Simulation summary

1. gas-phase dipolar dissociation CH₂(SiCl₃)₂ + e⁻ → SiCl₃CH₂⁺ (rearranged) + SiCl₃⁻ + e⁻, parent molecule: bis(trichlorosilyl)methane: PBE0-D3(BJ)//ωB97X-D3(BJ) (remark: not checked against measurements) thermochemical threshold at 0 K 9.61 eV
2. the gas-phase dissociative electron attachment e⁻ + RuO2Br2 → RuO2Br + Br⁻: B2GP-PLYP-D3(BJ)//ωB97X-D3(BJ) (remark: not checked against measurements) thermochemical threshold at 0 K -1.08 eV
3. dissociative ionization of gaseous TiF₄(AsH₃) into TiF₃(AsH₃) + F⁺ + 2 e⁻ by electron impact: B2GP-PLYP-D3(BJ)//ωB97X-D3(BJ) (remark: not checked against measurements) thermochemical threshold at 0 K 22.89 eV
4. the gas-phase dissociative electron attachment e⁻ + V(CF3)Cl3 → V(CF3)Cl2⁻ + Cl: B2GP-PLYP-D3(BJ)//ωB97X-D3(BJ) (remark: not checked against measurements) thermochemical threshold at 0 K 0.38 eV
5. dissociative ionization of gaseous InHCl into InCl + H⁺ + 2 e⁻ by electron impact: CCSD(T)//ωB97X-D3(BJ) (remark: not checked against measurements) thermochemical threshold at 0 K 14.32 eV
6. the gas-phase dissociative electron attachment e⁻ + SnF2Br → SnF2 + Br⁻: ωB97M-V//ωB97X-D3(BJ) (remark: not checked against measurements) thermochemical threshold at 0 K -2.23 eV
7. the gas-phase dissociative ionization e⁻ + AlH(AsH3) → Al(AsH3)⁺ + H + 2 e⁻: B2GP-PLYP-D3(BJ)//ωB97X-D3(BJ) (remark: not checked against measurements; the neutral has a lower form) thermochemical threshold at 0 K 8.25 eV
8. dissociative electron attachment to gas-phase PH₂(NH₂) yielding PH(NH₂)⁻ + H: CCSD(T)//ωB97X-D3(BJ) (remark: not checked against measurements) thermochemical threshold at 0 K 2.60 eV
9. gas-phase dissociative ionization e⁻ + SiH(OMe)2 → SiH(OMe) + OCH3⁺ (rearranged) + 2 e⁻: B2GP-PLYP-D3(BJ)//ωB97X-D3(BJ) (remark: not checked against measurements) thermochemical threshold at 0 K 10.56 eV
10. gas-phase dissociative electron attachment e⁻ + SiF2(OiPr) → SiF(OiPr) + F⁻: r2SCAN-D4//ωB97X-D3(BJ) (remark: not checked against measurements) thermochemical threshold at 0 K 1.48 eV
11. Cl-atom loss on electron ionization of gaseous SiCl₂(SH) (products: SiCl(SH)⁺ + Cl + 2 e⁻): B2GP-PLYP-D3(BJ)//ωB97X-D3(BJ) (remark: not checked against measurements) thermochemical threshold at 0 K 11.79 eV
12. dissociative ionization of gaseous ZnCl₂(AsH₃) into ZnCl(AsH₃) + Cl⁺ + 2 e⁻ by electron impact: r2SCAN-D4//ωB97X-D3(BJ) (remark: not checked against measurements) thermochemical threshold at 0 K 17.49 eV
13. the gas-phase dissociative electron attachment e⁻ + Ru(allyl)I(CO)3 → Ru(allyl)(CO)3⁻ + I: B2GP-PLYP-D3(BJ)//ωB97X-D3(BJ) (remark: not checked against measurements) thermochemical threshold at 0 K 0.19 eV
14. gas-phase dissociative ionization e⁻ + SnMe3(iPr) → SnMe2(iPr) + CH3⁺ + 2 e⁻: r2SCAN-D4//ωB97X-D3(BJ) (remark: not checked against measurements) thermochemical threshold at 0 K 12.82 eV
15. electron-induced cleavage of a free Ta(CF₃)Cl₄ molecule into neutral TaCl₄, the CF₃⁺ fragment ion and 2 outgoing electrons: B2GP-PLYP-D3(BJ)//ωB97X-D3(BJ) (remark: not checked against measurements) thermochemical threshold at 0 K 11.25 eV
16. gas-phase dissociative ionization e⁻ + c-C4H6F2 → C4H6F (SMILES F[C]1CCC1) + F⁺ + 2 e⁻, parent molecule: 1,1-difluorocyclobutane: r2SCAN-D4//ωB97X-D3(BJ) thermochemical threshold at 0 K 22.59 eV